## Tl3TaS4 (space group #122)
DFT (r2SCAN) results
mass density: 6.33 g/cm3
decomposition energy (negative if stable): 10 meV atom⁻¹
cohesion energy: 4.06 eV per atom